SrTeF6 in C2/m, (100) surface, 8.9 Å film; TASK; conduction band minimum below the vacuum level 1.13 eV
MnFe3Sn2F12 in C2; DFT-HSE06; magnetic moment 0.94 μB/atom